Calculated properties

P-doped amorphous SiO2 (PSG) with eight Si atoms for every P atom (simulation cell Si32P4O74), one Xe atom, lowest-energy solute site in one amorphous cell, centred 3 Å from the nearest atom of the solute-free host, minimum solute–host separation r(Xe–O) = 3.21 Å | r2SCAN on r2SCAN+rVV10 geometries (remark: not checked against measurements; the glass is a bond-switching model) | dissolution energy (referenced to the free gas, negative if favorable): 0.19 eV
substitutional hydrogen on an oxygen site, H_O, in amorphous indium gallium zinc oxide (In:Ga:Zn = 1:1:2), mean over 4 sites with 2 Ga and 1 Zn nearby | HSE06 (remark: a learned potential made the glass; not checked against measurements) | ΔE per H for filling the vacancy from H2(g), q = 0 (empty) → +1 (filled), EF = E_CBM (negative = favorable): -0.22 eV
HfZrO4 [Pc], Ga migration by the interstitial mechanism, an ordered alloy, path: the lowest for long-range travel along one line, charge +3 | r2SCAN (remark: a rival form or path lies close; not checked against measurements) | ΔVm (> 0 if the migration barrier rises under compression): -2.5 Å3 | ∂Em/∂ε_biax in the (001) plane, tensile strain positive: 70 meV/% | strain coefficient of the migration energy under uniaxial tension along [100]: 22 meV/%
gaseous TiS, name: titanium monosulfide | binary-encounter-Bethe (BEB) theory on Hartree-Fock orbitals with an ωB97M-V threshold (remark: not checked against measurements; Hartree-Fock's electronic state may differ from DFT's) | ionization rate constant Kiz for Maxwellian electrons at Te = 2 eV: 1.3e-15 m³/s | ionization rate constant Kiz for Maxwellian electrons at Te = 3 eV: 6.8e-15 m³/s | ionization rate constant Kiz for Maxwellian electrons at Te = 5 eV: 2.9e-14 m³/s | ionization rate constant Kiz for Maxwellian electrons at Te = 10 eV: 1e-13 m³/s
Si2N2O [Cmc21], Mg migration by the interstitial mechanism, path: the lowest for long-range travel along one line, charge +2 | PBEsol (remark: not checked against measurements) | lowest principal component of the activation elastic dipole tensor, transition state minus the orientation average of the ground state (positive if the crystal expands): 2.1 eV | ΔP2 (ΔP1 ≤ ΔP2 ≤ ΔP3), principal values of the saddle-point elastic dipole minus the orientation-averaged ground-state dipole, positive = expansive: 7.1 eV | largest principal value of the saddle-point elastic dipole tensor relative to the orientationally averaged ground-state dipole tensor (positive for lattice expansion): 13.1 eV
La-doped, O-deficient Pca2_1 HfO2 with La on 6.25% of cation sites and O vacancies on 1.56% (charge-compensating) plus 3.12% (uncompensated) of the O sites, mechanically free, single Hf30La2O61 SQS, monodomain, long axis as 1, polarization as 3, sign of P taken from the fluorite reference | r2SCAN+rVV10 (remark: not checked against measurements) | piezoelectric stress coefficient e33: -1.57 C m⁻² | piezoelectric stress coefficient e31: -1.43 C m⁻² | piezoelectric stress coefficient e32: -1.44 C m⁻² | piezoelectric stress coefficient e15: -0.20 C m⁻² | piezoelectric stress coefficient e24: 0.60 C m⁻²
ferroelectric orthorhombic zirconium(IV) oxide, As-for-Zr substitution | r2SCAN with HSE06 band edges (remark: this method missed its lab check on levels) | zero-phonon line energy E_ZPL for capture of a hole by the defect with charge 0: 2.85 eV | structural relaxation energy after a defect of charge 0 captures a hole: 1.69 eV | average vibrational quantum for hole capture by a center of charge 0: 42 meV | lower bound on the HR factor for hole capture at charge 0: 40.0 | classical hole capture barrier (q = 0): 0.20 eV | luminescence band width at 300 K for capture of a hole by the defect with charge 0: 0.77 eV
aqueous-phase reaction of OH⁻ with Si(OSiH3)3-Cl (a cluster representing SiO2 with residual chlorine) that breaks the Si–Cl bond, 3 additional explicit water molecules, 1 M etchant, direct pathway without adduct formation | r2SCAN-D4/SMD//B3LYP-D4 (remark: this method missed its lab check; the change with temperature is unreliable) | log10 of the per-bond transition state theory rate in s⁻¹ at 80 °C in 1 M etchant: 4.4
α-AlF3(01-12) + 1 AlF3, reaction Al* + 3 F* + 3 CH4(g) → Al(CH3)3(g) + 3 HF(g) at the added Al atom (originally bonded to 5 F), in-plane supercell area: 1.92 nm2 | RPBE//r2SCAN+rVV10 (remark: r2SCAN+rVV10 missed its lab check on which materials etch) | energy of the overall reaction per atom removed: 7.42 eV
the gas-phase silylation Al(N(CH3)2)3 + SiH4 → Al(N(CH3)2)2(SiH3) + HN(CH3)2 | transition-state theory with Eckart tunneling on PW6B95-D3(BJ)//ωB97X-D3(BJ) (remark: not checked against measurements) | log10 of the high-pressure-limit rate constant (cm³ molecule⁻¹ s⁻¹) at 100 °C: -26.3 | log10 of the high-pressure-limit rate constant (cm³ molecule⁻¹ s⁻¹) at 200 °C: -23.5 | log10 of the high-pressure-limit rate constant (cm³ molecule⁻¹ s⁻¹) at 300 °C: -21.5 | log10 of the high-pressure-limit rate constant (cm³ molecule⁻¹ s⁻¹) at 400 °C: -20.1
beta-Si3N4 [P63/m], Ti on Si's site, neutral, 1e20 defects/cm³, averaged over directions | HSE06 (partly with r2SCAN force constants) + T-matrix and Boltzmann transport (remark: the same calculation in r2SCAN missed its lab check; this method makes the pure crystal's conductivity far too high) | LTC at 300 K with the defect modelled solely by its mass difference ΔM: 168 W/(m K) | κ_lat at 300 K with the defect modeled as a pure force-constant perturbation: 129 W/(m K)
gaseous CFBrI⁺, singlet, cation of: bromofluoroiodomethyl radical | ωB97X-D3(BJ) | harmonic vibrational frequency of mode 1 of 6 (ascending order): 171 1/cm | harmonic vibrational frequency of mode 2 of 6 (ascending order): 335 1/cm | harmonic vibrational frequency of mode 3 of 6 (ascending order): 455 1/cm | harmonic vibrational frequency of mode 4 of 6 (ascending order): 493 1/cm | harmonic vibrational frequency of mode 5 of 6 (ascending order): 981 1/cm | harmonic vibrational frequency of mode 6 of 6 (ascending order): 1353 1/cm
cubic diamond (carbon), Al substitutional adjacent to H in an interstitial position, charge 0, atom: Al with 1 H at 1.45 Å and 6 C at 1.72 to 2.34 Å, part of the defect | r2SCAN ΔSCF (remark: such values missed their lab check, which had only other elements) | Al 2p core-level binding energy shift relative to substitutional Al on the C site in charge state -1: 2.42 eV | Al 2p BE shift due to initial-state effects, relative to the Al-on-C defect at q = -1: 2.37 eV | final-state relaxation contribution to the Al 2p BE shift (reference: Al on the C sublattice at charge -1): 0.05 eV
dissociative electron capture by LiCl yielding Li⁻ + Cl in the gas phase | r2SCAN-D4//ωB97X-D3(BJ) (remark: not checked against measurements) | thermochemical onset at 0 K: 4.28 eV
H loss from SiH2I2* to give SiHI2* and H* on the Si-terminated (112) facet of tetragonal-phase MoSi2 already carrying 12.1 O adatoms per nm², periodic surface cell of 1.24 square nanometres | harmonic transition-state theory on r2SCAN+rVV10//rev-vdW-DF2 (remark: the same calculation in rev-vdW-DF2 missed its lab check on clean surfaces' barriers; the layer has a lower arrangement that the search missed; the surface itself rearranges; may include a further rebuilding of the surface) | log10 of the reactive uptake coefficient at 300 °C, excluding site blocking by the layer: -7.7
Hf0.5Zr0.5O2:(Gd,F) in the polar Pca2₁ phase, 3.12% cation-site Gd and 1.56% anion-site F, 0 GPa, Zr16Hf15GdO63F quasirandom supercell, single configuration | r2SCAN+rVV10 | effective coordination number (ECN) of O: 3.4 | d_mean(O), bond length: 2.141 angstrom | effective coordination number (ECN) of F: 3.0 | d_mean(F), bond length: 2.207 angstrom